decomposition of surface-bound CHF2 to surface-bound CF2 and hydrogen adatom on Rh(111); r2SCAN+rVV10//rev-vdW-DF2 (remark: the same calculation in rev-vdW-DF2 missed its lab check; the slab's lower magnetic state isn't used); Ea from the adsorbed reactant: 0.29 eV
bare Mo(110) versus methylated amorphous SiO2 (SiOCH model) with 2.8 Si-CH3 per nm² and 1.4 OH per nm², initial uptake of Mo(C6H6)2 with no inhibitor, P_prec = 10 Pa; transition-state theory on optB88-vdW//r2SCAN+rVV10 (no better than guessing on published processes) (remark: r2SCAN+rVV10 missed its lab check on sticking probabilities; first steps on ideal surfaces, not a film's selectivity; one patch of a glass that a learned potential made; the slab may have a lower form; this approach missed its lab check on selectivity; uptake on Mo(110) may be too high; uptake on SiOCH may be too low); log10 of the uptake rate ratio of Mo(110) to SiOCH at 150 °C: 10.6
[In(OH)(H2O)5]²⁺(aq) ⇌ [In(OH)2(H2O)4]⁺(aq) + H⁺(aq); LC-ωPBE-D3(BJ)/SMD//B3LYP-D4 with no outer waters and a literature proton hydration energy (remark: the same calculation in ωB97M-V/SMD missed its lab check; the method's mean absolute error on like measurements is 4.1 log units); pKa (25 °C): 3.5
gaseous IrMe(CO), name: carbonyl(methyl)iridium; binary-encounter-Bethe (BEB) theory on Hartree-Fock orbitals with an ωB97M-V threshold (remark: not checked against measurements; Hartree-Fock's electronic state may differ from DFT's); maximum total electron ionization cross section σ_max: 12.5 Å²; electron energy at the peak of the ionisation cross section: 76 eV
the gas-phase reaction In(OiPr) → In + OiPr; PBE0-D3(BJ) (remark: not checked against measurements; spin-orbit coupling is treated only roughly); bond dissociation energy at 298 K (as an enthalpy): 324.1 kJ mol⁻¹; entropy change of the reaction at 298 K and 1 bar: 114 J/(mol K)
beta-Si3N4, lithium at an interstitial site (Li_i), +1 charge state, 1 × 10²⁰ defects per cm³, excluding scattering by free carriers, isotropic average; HSE06 (partly with r2SCAN force constants) + T-matrix and Boltzmann transport (remark: the same calculation in r2SCAN missed its lab check on dopants that give free carriers; the defect's scattering is probably a little low; this method makes the pure crystal's conductivity far too high; rough, as an atom is too loosely held to be harmonic); κ_lat at 300 K with defect-induced IFC changes alone (defect mass set to zero): 175 W/m-K
the gas-phase dissociative ionization e⁻ + SiMe2(OiPr) → SiMe2⁺ + OiPr + 2 e⁻; r2SCAN-D4//ωB97X-D3(BJ) (remark: not checked against measurements); thermochemical threshold at 0 K: 11.41 eV
a proton bound to O at the 180° domain wall on (100) in tetragonal PbTiO3, with a and b clamped to SrTiO3, charge +1, defect at (0.5, 0.5, 0) of the non-polar parent's cell, one defect per 65 Å² of wall, wall moving held flat; PBEsol on r2SCAN+rVV10 geometries (remark: not checked against measurements; the path didn't fully converge; the true top may be higher; uncorrected for its images' field, which can attract the wall); ΔE‡ of the domain-wall step through the defect, easier direction: 0.164 eV; activation energy for the domain wall to step through the defect (harder direction): 0.164 eV; overall activation energy for the domain wall to cross the defect, easier direction: 0.467 eV; overall activation energy for the domain wall to cross the defect, harder direction: 0.468 eV
rock salt Ga0.75Sc0.25N with Lu on 4.17% of the cation sites, stress-free, one quasi-random Ga34Sc12Lu2N48 cell; r2SCAN+rVV10; average effective coordination number of Ga: 5.9; d_mean(Ga), bond length: 2.133 angstrom; average effective coordination number of Sc: 5.9; d_mean(Sc), bond length: 2.196 angstrom; average effective coordination number of Lu: 6.0; d_mean(Lu), bond length: 2.238 angstrom
Al substituting for In, with H added, near the a-HfO2/a-In3GaZn2O8 interface, 1.5 Å deep in a-In3GaZn2O8, measured from interface 1; r2SCAN (remark: one site in one model; the passivant doesn't stay bonded at the defect; its depth differs with its charge; not checked against measurements); binding energy of H relative to interstitial H at 6.3 Å into the amorphous In3GaZn2O8, positive for bound, EF at the a-In3GaZn2O8 VBM: 0.43 eV; H dissociation energy to interstitial H 6.3 Å into a-In3GaZn2O8, EF at mid-gap of a-In3GaZn2O8: 0.43 eV; Eb (positive if bound) vs. interstitial H 6.3 Å into amorphous In3GaZn2O8, EF at the conduction band minimum of amorphous In3GaZn2O8: 0.43 eV
pair of neutral C and Hf atoms in vacuum, unrestricted formalism, lowest electronic state obtained; scalar-relativistic CCSD(T) (remark: unlike r2SCAN's); net number of unpaired spins at a separation of 0.25 Å: 2; net number of unpaired spins at a separation of 0.35 Å: 2; net number of unpaired spins at a separation of 0.6 Å: 2; net number of unpaired spins at a separation of 0.9 Å: 0.00; net number of unpaired spins at a separation of 1.2 Å: 2
alpha-Al2O3, antimony incorporated on the aluminum sublattice (Sb_Al), M_tot = 0 μ_B at q = +2, M_tot = 1 μ_B at q = +1; r2SCAN (remark: one charge is never the lowest (negative U); such values missed their lab check); lattice relaxation energy in charge state +2, starting from the relaxed structure of charge state +1: 1.78 eV; dimensionless Huang–Rhys coupling constant S for the defect relaxing in charge state +2 from its charge +1 geometry: 32; effective vibrational energy ħΩ of the charge +2 state along the +2/+1 configuration coordinate: 49 meV; lattice relaxation energy in charge state +1, starting from the relaxed structure of charge state +2: 1.93 eV; dimensionless Huang–Rhys coupling constant S for the defect relaxing in charge state +1 from its charge +2 geometry: 35; effective vibrational energy ħΩ of the charge +1 state along the +2/+1 configuration coordinate: 49 meV